Calculated properties

## reactant complex of the gas-phase ligand exchange PtH2(MeCp)(CH3) + BH3 → PtH3(MeCp) + BH2CH3, calculated as a singlet
ωB97X-D3(BJ) results
ΔS(298 K, 1 bar) relative to separated reactants: -143.0 J/(mol K)
length of the additional Pt-B bond between the two reactants: 2.57 Å
Mayer bond index of the additional Pt–B bond joining the two reactants: 0.24
length of the additional H-B bond between the two reactants: 1.50 Å
Mayer bond index of the additional H–B bond joining the two reactants: 0.29
net charge of the first reactant fragment from Hirshfeld population analysis: 0.35 e

## Bi segregated at the Σ7 (321)[-111] symmetric tilt grain boundary in fcc Cu, Cu-site substitution at the site of greatest compression, GB area per solute 0.96 nm²
r2SCAN results
remark: this method missed its lab check
segregation energy ΔE_seg from a bulk Cu substitutional site (negative if bound): -0.42 eV